Computed values

compound  symmetry  functional  result
RbNaCeS3  P21/m  DFT (r2SCAN)  non-SOC r2SCAN band gap 1.25 eV
nickel monophosphide  Cmc2₁  DFT (r2SCAN)  plasma frequency ωp 2.77 eV; r.m.s. Fermi speed 3.22 ×10⁵ m/s; λ × ρ0 22.6 ×10⁻¹⁶ Ω m²; lowest Drude plasma frequency 2.04 eV; largest principal plasma frequency 3.77 eV; electrical resistivity times electron mean free path (ρ·λ) for transport along the best axis 14.0 ×10⁻¹⁶ Ω m²
La-Pd-Au compound La₆PdAu₂  P2₁/c  DFT (r2SCAN)  orbital-resolved DOS at EF for La 5d (eV⁻¹ per La atom) 1.14; orbital-resolved DOS at EF for La 4f (eV⁻¹ per La atom) 0.12; orbital-resolved DOS at EF for Pd 4d (eV⁻¹ per Pd atom) 0.11; orbital-resolved DOS at EF for Au 5d (eV⁻¹ per Au atom) 0.059
Nb₄PtC₂ (niobium platinum carbide)  Cmcm  DFT (r2SCAN)  resistivity × MFP, worst axis 36.1 ×10⁻¹⁶ Ω m²
Ba-Al-Bi compound Ba₅Al₅Bi  P6̄m2  DFT (r2SCAN)  mean Bader effective charge QB of Ba 1.07 e; mean Bader effective charge QB of Al -0.70 e; mean Bader effective charge QB of Bi -1.88 e
RbLi2Be2H7  Pnma  DFT (r2SCAN)  mean atoms-in-molecules (AIM) basin volume for Rb 27.4 Å3; mean atoms-in-molecules (AIM) basin volume for Li 3.7 Å3; mean atoms-in-molecules (AIM) basin volume for Be 2.2 Å3; mean atoms-in-molecules (AIM) basin volume for H 13.6 Å3
Na₃LiAg₄Cl₈ (sodium lithium silver chloride)  R3̄m  r2SCAN+SOC  r2SCAN gap with SOC 3.03 eV
Na₆BeO₄ (sodium beryllium oxide)  P6₃mc  DFT (r2SCAN)  effective mass of holes in the a–b plane 22 mₑ; mh* along c 14 mₑ